We ran PET-OMat-S (machine-learned potential) on Zn3CdSeS2Te (Cm) and found that its modulus of rigidity (Hill average) is 22.27 GPa, its isotropic Young's modulus in the Voigt–Reuss–Hill (VRH) scheme is 58.57 GPa, its maximum phonon frequency at Γ (simulation cell) is 279.3 cm⁻¹, its formation energy referenced to the Cm phases of Zn$_4$SeS$_2$Te and Cd$_4$SeS$_2$Te is -14.06 meV atom⁻¹, its Poisson's ratio (Hill) is 0.315 and its polycrystalline longitudinal sound velocity is 4.123 km/s.
We ran PET-OMat-S (machine-learned potential) on HgSe$_3$Te$_2$Zn$_4$ (#44) and found that its modulus of rigidity (Hill average) is 21.38 GPa, its isotropic Young's modulus in the Voigt–Reuss–Hill (VRH) scheme is 55.66 GPa, its Poisson's ratio (Hill) is 0.302, its polycrystalline longitudinal sound velocity is 3.600 km/s, its isotropic aggregate V$_S$ is 1.919 km/s and its Debye temperature derived from elastic moduli is 212.0 K.
We ran MACE-MPA-0 (machine-learned potential) on PTaTi (#59) (remark: doubtful: it relaxed to a cell whose proportions differ from the given one's by over 8%) and found that its modulus of rigidity (Hill average) is 50.58 GPa, its isotropic Young's modulus in the Voigt–Reuss–Hill (VRH) scheme is 138.5 GPa, its Poisson's ratio (Hill) is 0.369, its polycrystalline longitudinal sound velocity is 5.172 km/s, its isotropic aggregate V$_S$ is 2.354 km/s and its Debye temperature derived from elastic moduli is 315.2 K.
We ran SevenNet-0 (machine-learned potential) on FeNiZn2 (P4/mmm) (remark: doubtful: it relaxed to a cell whose proportions differ from the given one's by over 8%) and found that its modulus of rigidity (Hill average) is 43.26 GPa, its isotropic Young's modulus in the Voigt–Reuss–Hill (VRH) scheme is 117.2 GPa, its elastic stiffness c11 is 229.9 GPa, its elastic stiffness c12 is 104.8 GPa, its elastic stiffness c13 is 105.4 GPa and its elastic stiffness c33 is 147.8 GPa.
We ran PET-OMAD-S (machine-learned potential) on Ca$_2$Cd$_3$MgSb$_4$ (#8) and found that its modulus of rigidity (Hill average) is 21.74 GPa, its isotropic Young's modulus in the Voigt–Reuss–Hill (VRH) scheme is 55.82 GPa, its maximum phonon frequency at Γ (simulation cell) is 234.2 cm⁻¹, its formation energy referenced to the P$\bar{3}$m1 phases of CaMg$_2$Sb$_2$ and CaCd$_2$Sb$_2$ is -4.505 meV atom⁻¹, its Poisson's ratio (Hill) is 0.284 and its polycrystalline longitudinal sound velocity is 3.599 km/s.
We ran PET-OMat-S (machine-learned potential) on AuPdZn$_{10}$ (#12) and found that its modulus of rigidity (Hill average) is 17.90 GPa, its isotropic Young's modulus in the Voigt–Reuss–Hill (VRH) scheme is 50.18 GPa, its Poisson's ratio (Hill) is 0.402, its polycrystalline longitudinal sound velocity is 3.512 km/s, its isotropic aggregate V$_S$ is 1.423 km/s and its Debye temperature derived from elastic moduli is 194.6 K.
We ran MACE-MPA-0 (machine-learned potential) on Sc3TaO (Pm-3m) and found that its modulus of rigidity (Hill average) is 40.10 GPa, its isotropic Young's modulus in the Voigt–Reuss–Hill (VRH) scheme is 105.3 GPa, its elastic stiffness c11 is 119.7 GPa, its elastic stiffness c12 is 80.48 GPa, its elastic stiffness c44 is 64.49 GPa and its Poisson's ratio (Hill) is 0.312.
We ran GFN1-xTB (tight binding) on In2Ga3AlP6 (P3m1) and found that its modulus of rigidity (Hill average) is 32.42 GPa, its isotropic Young's modulus in the Voigt–Reuss–Hill (VRH) scheme is 84.41 GPa, its elastic stiffness c11 is 115.4 GPa, its elastic stiffness c12 is 52.81 GPa, its elastic stiffness c13 is 38.55 GPa and its elastic stiffness c33 is 149.0 GPa.
We ran PET-OMAD-S (machine-learned potential) on AsLa$_2$Se (#123) and found that its modulus of rigidity (Hill average) is 19.71 GPa, its isotropic Young's modulus in the Voigt–Reuss–Hill (VRH) scheme is 54.25 GPa, its elastic stiffness c11 is 100.0 GPa, its elastic stiffness c12 is 89.42 GPa, its elastic stiffness c13 is 27.93 GPa and its elastic stiffness c33 is 168.4 GPa.
We ran PET-OMat-S+D3(BJ) (machine-learned potential) on Al$_4$AsPSb$_2$ (#160) and found that its modulus of rigidity (Hill average) is 32.03 GPa, its isotropic Young's modulus in the Voigt–Reuss–Hill (VRH) scheme is 82.20 GPa, its elastic stiffness c11 is 108.9 GPa, its elastic stiffness c12 is 40.27 GPa, its elastic stiffness c13 is 36.51 GPa and its elastic stiffness c33 is 124.9 GPa.
We ran Stillinger-Weber (force field) on CdHgTe$_4$Zn$_2$ (#6) and found that its modulus of rigidity (Hill average) is 18.80 GPa, its isotropic Young's modulus in the Voigt–Reuss–Hill (VRH) scheme is 49.88 GPa, its maximum phonon frequency at Γ (simulation cell) is 269.1 cm⁻¹, its formation energy referenced to the Pmm2 phases of HgZn$_3$Te$_4$ and HgCd$_3$Te$_4$ is 4.218 meV atom⁻¹, its Poisson's ratio (Hill) is 0.326 and its polycrystalline longitudinal sound velocity is 3.378 km/s.
We ran MACE-MPA-0 (machine-learned potential) on MnRu$_2$Sc$_2$Sn (#164) and found that its modulus of rigidity (Hill average) is 74.34 GPa, its isotropic Young's modulus in the Voigt–Reuss–Hill (VRH) scheme is 186.8 GPa, its elastic stiffness c11 is 218.7 GPa, its elastic stiffness c12 is 63.13 GPa, its elastic stiffness c13 is 78.94 GPa and its elastic stiffness c33 is 281.1 GPa.
When Nb$_{11}$Ni (#71) is calculated with SevenNet-0 (machine-learned potential), the modulus of rigidity (Hill average) is 13.31 GPa, the isotropic Young's modulus in the Voigt–Reuss–Hill (VRH) scheme is 38.95 GPa, the Poisson's ratio (Hill) is 0.464, the polycrystalline longitudinal sound velocity is 4.815 km/s, the isotropic aggregate V$_S$ is 1.255 km/s and the Debye temperature derived from elastic moduli is 163.7 K.
We ran PET-MAD-S 1.6 (machine-learned potential) on Al$_2$InN$_4$Sc (#10) and found that its modulus of rigidity (Hill average) is 155.5 GPa, its isotropic Young's modulus in the Voigt–Reuss–Hill (VRH) scheme is 379.7 GPa, its Poisson's ratio (Hill) is 0.221, its polycrystalline longitudinal sound velocity is 8.820 km/s, its isotropic aggregate V$_S$ is 5.280 km/s and its Debye temperature derived from elastic moduli is 806.3 K.
In experiments on Cu2GeSe3 (Imm2), the longitudinal speed of sound is 4.02 km/s (298 K, ultrasonic), the transverse speed of sound is 2.41 km/s (298 K, ultrasonic) and the Debye temperature is 168 K. We ran PET-OMAD-S (machine-learned potential) on orthorhombic Cu$_2$GeSe$_3$ and found that its modulus of rigidity (Hill average) is 23.96 GPa, its isotropic Young's modulus in the Voigt–Reuss–Hill (VRH) scheme is 64.31 GPa, its Poisson's ratio (Hill) is 0.342, its polycrystalline longitudinal sound velocity is 4.181 km/s, its isotropic aggregate V$_S$ is 2.047 km/s and its Debye temperature derived from elastic moduli is 247.6 K.
We ran PET-MAD-S 1.6 (machine-learned potential) on Al$_2$CaMg$_4$Sn$_2$Sr (#38) and found that its modulus of rigidity (Hill average) is 25.57 GPa, its isotropic Young's modulus in the Voigt–Reuss–Hill (VRH) scheme is 63.28 GPa, its Poisson's ratio (Hill) is 0.237, its polycrystalline longitudinal sound velocity is 4.748 km/s, its isotropic aggregate V$_S$ is 2.787 km/s and its Debye temperature derived from elastic moduli is 310.3 K.
We ran GGA-PBEsol on Pb$_3$S$_3$SeSn (#47) and found that its modulus of rigidity (Hill average) is 30.94 GPa, its isotropic Young's modulus in the Voigt–Reuss–Hill (VRH) scheme is 78.94 GPa, its maximum phonon frequency at Γ (simulation cell) is 202.1 cm⁻¹, its Poisson's ratio (Hill) is 0.276, its polycrystalline longitudinal sound velocity is 3.686 km/s and its isotropic aggregate V$_S$ is 2.051 km/s.
When Sc4P3Se (Pm-3m) is calculated with PET-OMAD-S (machine-learned potential), the modulus of rigidity (Hill average) is 62.61 GPa, the isotropic Young's modulus in the Voigt–Reuss–Hill (VRH) scheme is 153.3 GPa, the elastic stiffness c11 is 237.7 GPa, the elastic stiffness c12 is 20.25 GPa, the elastic stiffness c44 is 42.53 GPa and the Poisson's ratio (Hill) is 0.224.
When LaO$_3$Sc (#11) is calculated with GGA-PBEsol, the modulus of rigidity (Hill average) is 47.14 GPa, the isotropic Young's modulus in the Voigt–Reuss–Hill (VRH) scheme is 122.6 GPa, the Poisson's ratio (Hill) is 0.301, the polycrystalline longitudinal sound velocity is 5.785 km/s and the isotropic aggregate V$_S$ is 3.088 km/s.
When La$_2$O$_6$PbSn (#148) is calculated with PET-MAD-S 1.6 (machine-learned potential), the modulus of rigidity (Hill average) is 36.91 GPa, the isotropic Young's modulus in the Voigt–Reuss–Hill (VRH) scheme is 97.50 GPa, the elastic stiffness c11 is 191.8 GPa, the elastic stiffness c12 is 104.0 GPa, the elastic stiffness c13 is 44.67 GPa and the elastic stiffness c33 is 108.0 GPa.
We ran PET-MAD-S 1.6+D3(BJ) (machine-learned potential) on Al$_4$Ga$_3$Sb$_7$ (#119) and found that its modulus of rigidity (Hill average) is 27.13 GPa, its isotropic Young's modulus in the Voigt–Reuss–Hill (VRH) scheme is 69.35 GPa, its elastic stiffness c11 is 94.21 GPa, its elastic stiffness c12 is 21.67 GPa, its elastic stiffness c13 is 40.18 GPa and its elastic stiffness c33 is 75.87 GPa.
We ran PET-MAD-S 1.6 (machine-learned potential) on C$_3$Si$_2$Sn$_5$ (#8) and found that its modulus of rigidity (Hill average) is 43.82 GPa, its isotropic Young's modulus in the Voigt–Reuss–Hill (VRH) scheme is 110.9 GPa, its Poisson's ratio (Hill) is 0.266, its polycrystalline longitudinal sound velocity is 4.911 km/s, its isotropic aggregate V$_S$ is 2.774 km/s and its Debye temperature derived from elastic moduli is 338.4 K.
We ran PET-OMAD-S (machine-learned potential) on VW (#67) and found that its modulus of rigidity (Hill average) is 80.92 GPa, its isotropic Young's modulus in the Voigt–Reuss–Hill (VRH) scheme is 217.3 GPa, its Poisson's ratio (Hill) is 0.343, its polycrystalline longitudinal sound velocity is 5.004 km/s, its isotropic aggregate V$_S$ is 2.446 km/s and its Debye temperature derived from elastic moduli is 336.1 K.
We ran MACE-MPA-0 (machine-learned potential) on C$_2$GeSi$_3$ (#44) and found that its modulus of rigidity (Hill average) is 68.90 GPa, its isotropic Young's modulus in the Voigt–Reuss–Hill (VRH) scheme is 179.8 GPa, its Poisson's ratio (Hill) is 0.305, its Vickers hardness (empirical model) is 10.40 GPa, its polycrystalline longitudinal sound velocity is 8.074 km/s and its isotropic aggregate V$_S$ is 4.276 km/s.
We ran GGA-PBEsol on C$_7$Mo$_2$Si$_2$Ti$_3$ (#160) and found that its modulus of rigidity (Hill average) is 49.12 GPa, its isotropic Young's modulus in the Voigt–Reuss–Hill (VRH) scheme is 136.2 GPa, its elastic stiffness c11 is 305.4 GPa, its elastic stiffness c12 is 137.4 GPa, its elastic stiffness c13 is 143.4 GPa and its elastic stiffness c33 is 350.4 GPa.
When Ag$_2$I$_4$InTl (#10) is calculated with GGA-PBEsol, the modulus of rigidity (Hill average) is 7.76 GPa, the isotropic Young's modulus in the Voigt–Reuss–Hill (VRH) scheme is 21.42 GPa, the Poisson's ratio (Hill) is 0.380, the polycrystalline longitudinal sound velocity is 2.457 km/s and the isotropic aggregate V$_S$ is 1.080 km/s.
We ran GGA-PBEsol on AuBGeO$_4$ (#82) and found that its modulus of rigidity (Hill average) is 12.60 GPa, its isotropic Young's modulus in the Voigt–Reuss–Hill (VRH) scheme is 36.65 GPa, its elastic stiffness c11 is 185.5 GPa, its elastic stiffness c12 is 105.2 GPa and its elastic stiffness c13 is 118.8 GPa.
We ran EAM (force field) on TaCu3 (Pm-3m) and found that its modulus of rigidity (Hill average) is 59.44 GPa, its isotropic Young's modulus in the Voigt–Reuss–Hill (VRH) scheme is 160.4 GPa, its elastic stiffness c11 is 218.8 GPa, its elastic stiffness c12 is 157.2 GPa, its elastic stiffness c44 is 92.10 GPa and its Poisson's ratio (Hill) is 0.350.
When Zr3SnO8 (Immm) is calculated with GGA-PBEsol, the modulus of rigidity (Hill average) is 92.62 GPa, the isotropic Young's modulus in the Voigt–Reuss–Hill (VRH) scheme is 241.6 GPa, the maximum phonon frequency at Γ (simulation cell) is 759.2 cm⁻¹, the formation energy referenced to the P42/mnm phases of SnO$_2$ and ZrO$_2$ is 19.69 meV atom⁻¹, the Poisson's ratio (Hill) is 0.304 and the polycrystalline longitudinal sound velocity is 7.602 km/s.
When F$_3$HLa$_4$Se$_2$Te$_2$ (#8) is calculated with PET-MAD-S 1.6 (machine-learned potential), the modulus of rigidity (Hill average) is 37.29 GPa, the isotropic Young's modulus in the Voigt–Reuss–Hill (VRH) scheme is 95.51 GPa, the maximum phonon frequency at Γ (simulation cell) is 842.4 cm⁻¹, the formation energy referenced to the P$\bar{6}$m2 phases of La$_2$TeSeH$_2$ and La$_2$TeSeF$_2$ is 2.296 meV atom⁻¹, the Poisson's ratio (Hill) is 0.281 and the polycrystalline longitudinal sound velocity is 4.407 km/s.
When Ge$_7$Pb (#146) is calculated with PET-OMat-S (machine-learned potential), the modulus of rigidity (Hill average) is 29.48 GPa, the isotropic Young's modulus in the Voigt–Reuss–Hill (VRH) scheme is 72.68 GPa, the elastic stiffness c11 is 83.77 GPa, the elastic stiffness c12 is 28.35 GPa, the elastic stiffness c13 is 23.10 GPa and the elastic stiffness c33 is 91.31 GPa.
We ran MACE-MPA-0 (machine-learned potential) on NiRhW$_2$ (#25) and found that its modulus of rigidity (Hill average) is 104.4 GPa, its isotropic Young's modulus in the Voigt–Reuss–Hill (VRH) scheme is 279.1 GPa, its Poisson's ratio (Hill) is 0.337, its polycrystalline longitudinal sound velocity is 5.233 km/s, its isotropic aggregate V$_S$ is 2.594 km/s and its Debye temperature derived from elastic moduli is 358.2 K.